LuSi (Cmcm) (stoichiometric crystal) was studied in RPBE + transition-state theory with r2SCAN vibrations (remark: the same calculation in r2SCAN missed its lab check on diffusion in compounds; a lower path may exist), where its Arrhenius activation energy at 300 °C of the net-transport (not tracer) diffusivity of Lu (along a) equals 3.95 eV, its log10 of the net-transport (not tracer) diffusivity of Lu in cm²/s at 100 °C (along a) equals -54.0, its log10 of the net-transport (not tracer) diffusivity of Lu in cm²/s at 300 °C (along a) equals -35.3 and its log10 of the net-transport (not tracer) diffusivity of Lu in cm²/s at 400 °C (along a) equals -30.2.